## In$_4$NPAs$_2$ in I-4
GFN1-xTB (tight binding) results
elastic constant C44: 21.87 GPa
Poisson's ratio (Hill average): 0.364
Vickers hardness (empirical estimate): 2.719 GPa
longitudinal speed of sound in a polycrystal: 3.876 km/s
transverse speed of sound in a polycrystal: 1.791 km/s
elastic Debye temperature: 207.7 K

## PbSi$_5$Ge$_5$C in Cm
PBEsol results
mean distance from the Pb site to its 2 nearest neighbours: 2.379 Å

## Al$_8$Cu$_4$Lu in I4/mmm, +0.5% biaxial strain in the (001) plane
r2SCAN results
density of states within about 0.4 eV of the Fermi level: 0.243 states/eV per atom
energy relative to the unstrained cell: 0.474 meV/atom
mean in-plane stress, positive in tension: 1.264 GPa

## Na2MnCl4 in Pbam
PBE results
remark: doubtful
mean electron mass: 2.90 electron masses

## Pb$_2$CaSrO$_6$ in I-42m
LDA results
energy of formation: -1.98 eV per atom

## Hg$_4$S$_2$SeTe in P3m1
Stillinger-Weber (force field) results
shear modulus (Hill average): 17.96 GPa
Young's modulus (Hill average): 48.55 GPa
elastic constant C11: 76.49 GPa
elastic constant C12: 43.16 GPa
elastic constant C13: 41.08 GPa
elastic constant C33: 88.12 GPa

## MnLiF$_3$ in R-3
r2SCAN results
net moment: 0.00 μB per atom

## Sn2NbTiO6 in I4mm, +3% biaxial strain in the (001) plane
PET-MAD-S 1.6 (machine-learned potential) results
volume: 13.2 Å³ per atom

## NaFeO2 in C2/m, -1% uniaxial strain along [001]
r2SCAN results
largest spin moment on one atom: 4.068 μB
measured: unstrained NaFeO2 (β, Pna21): ordered moment 4.2 μB (for Fe, 290 K)

## Mo$_3$WS$_4$Se$_4$ in P3m1, +2% biaxial strain in the (0001) plane
r²SCAN+D3(BJ) results
lattice constant a: 3.299 Å
lattice constant c: 25.15 Å
density: 6.415 g/cm³
mean distance to the nearest neighbour: 2.471 Å
shortest distance from Mo to its first shell of neighbours: 2.424 Å
longest distance from Mo to its first shell of neighbours: 2.534 Å

## AlIn$_5$N$_6$ in P-4m2, +0.75% biaxial strain in the (001) plane
LDA results
volume: 14.5 Å³ per atom

## TiGeO$_4$ in P2$_1$/c, -4.5% uniaxial strain along [100], other dimensions held
HSEsol results
computed smallest direct gap: 3.320 eV

## LiSr4Mg in I422
optB88-vdW results
remark: doubtful: it includes the strain energy of another functional's geometry
energy of formation: -0.04 eV per atom

## TiSi2O6 in C222, +2% biaxial strain in the (001) plane
PBE results
energy relative to the unstrained cell: 4.105 meV/atom
mean in-plane stress, positive in tension: 2.139 GPa

## Ga$_4$SnSe$_7$ in Pc
r2SCAN results
mean electron mass: 0.28 electron masses

## Ge$_3$C in P-4m2
GFN1-xTB (tight binding) results
volume: 18.0 Å³ per atom

## TaNb3O8 in P2/m
r²SCAN+D3(BJ)-ATM results
remark: doubtful: it includes the strain energy of another functional's geometry
energy of formation: -2.78 eV per atom

## Ge2Si in C2/m, +1% biaxial strain in the (010) plane
PBEsol results
energy relative to the unstrained cell: 2.378 meV/atom
mean in-plane stress, positive in tension: 1.724 GPa

## Pb2SnS4 in Ama2
PBEsol results
hole mass (harmonic mean over directions): 0.918 m_e

## HfTiN2 in P4/mmm, -1.6% uniaxial strain along [110]
PBEsol results
volume: 10.3 Å³ per atom

## TaC in P6$_3$/mmc, started as NiAs type
PBEsol results
bulk modulus: 315 GPa
measured: TaC (Fm-3m): bulk modulus 330 GPa

## MoWO$_4$ in Cmmm, +0.75% uniaxial strain along [010]
RPBE results
density of states at the Fermi level: 0.299 states/eV per atom

## In2GaAlS6 in P-6m2
MACE-MPA-0 (machine-learned potential) results
shear modulus (Hill average): 30.59 GPa
Young's modulus (Hill average): 81.63 GPa
elastic constant C11: 119.6 GPa
elastic constant C12: 80.50 GPa
elastic constant C13: 47.05 GPa
elastic constant C33: 149.8 GPa

## Sn5Si3 in P3m1, +1.5% biaxial strain in the (0001) plane, other dimensions held
MACE-MPA-0 (machine-learned potential) results
energy relative to the unstrained cell: 4.397 meV/atom
mean in-plane stress, positive in tension: 1.538 GPa

## YLaLi$_6$As$_4$ in P2/m
PBE results
density: 4.269 g/cm³
mean distance to the nearest neighbour: 2.656 Å
lattice constant a: 6.921 Å
lattice constant b: 4.300 Å
lattice constant c: 7.438 Å
β of the conventional cell: 90.08 °

## Al2SnO5 in Pnma
rSCAN results
remark: doubtful: it includes the strain energy of another functional's geometry
energy of formation: -2.63 eV per atom

## Sn$_3$In$_3$Au$_2$Ni$_2$ in P3m1, +0.8% biaxial strain in the (10-10) plane
PBEsol results
lattice constant c: 13.11 Å
density: 9.744 g/cm³
mean distance to the nearest neighbour: 2.634 Å
shortest distance from Au to its first shell of neighbours: 2.612 Å
longest distance from Au to its first shell of neighbours: 3.055 Å
strain normal to the (10-10) plane: -0.809 %

## CeLaO$_3$ in P3m1, +2.4% biaxial strain in the (0001) plane
PBEsol results
net moment: 0.20 μB per atom

## TiZrPb$_2$Se$_6$ in Cm
PBEsol results
mean distance from the Ti site to its 4 nearest neighbours: 2.461 Å

## SnGe2SiO8 in Cmmm, -0.5% uniaxial strain along [100]
LDA results
energy relative to the unstrained cell: 0.333 meV/atom
uniaxial stress, positive in tension: -2.241 GPa

## CaC2-type LuC$_2$ in I4/mmm
r2SCAN results
volume: 12.8 Å³ per atom

## kesterite Ag2ZnGeS4 in I-4
PBEsol results
volume: 20.9 Å³ per atom